With DFT-r2SCAN, we obtain for TlCuHfSe3 [Cmcm] an elastic stiffness C11 of 105 GPa, an elastic stiffness C12 of 21.9 GPa, an elastic stiffness C13 of 17.4 GPa, an elastic stiffness C22 of 49.9 GPa, an elastic stiffness C23 of 21.7 GPa and an elastic stiffness C33 of 126 GPa.

Calculations on Cs4Y3USe8 [R-3m] with r2SCAN+rVV10 yield a mean atomic volume of 32.5 A^3/atom.

With r2SCAN+rVV10, we obtain for K2CeSnTe4 [P2/m] a local magnetic moment on Ce of 0.86 Bohr magnetons.

Calculations on TaNb5Mo6 [Immm] with DFT-r2SCAN yield a N(E_F) with SOC of 0.56 per eV per atom.